First-principles data

Calculations on Ca2Ti2SnO8 (space group C2/m) with rigid-ion Morse (force field) yield a shear modulus (Hill average) of 49.31 GPa, a Young's modulus (Hill average) of 130.7 GPa, a Poisson's ratio (Hill average) of 0.326, a longitudinal speed of sound in a polycrystal of 6.809 km/s, a transverse speed of sound in a polycrystal of 3.463 km/s and an elastic Debye temperature of 489.8 K.